{"compound": "K2SnZrSe4", "space_group": "P2/m", "system": "neutral Se interstitial, 32-atom cell", "method": "DFT-PBEsol", "net μ_spin per cell [Bohr magnetons]": 0.006, "largest single-site spin moment (m_max) [Bohr magnetons]": 0.001}
{"compound": "CaPPt(11-20) surface", "space_group": "P63/mmc", "system": "slab thickness = 6.0 Å", "method": "DFT (r2SCAN)", "work function Φ [eV]": 3.9}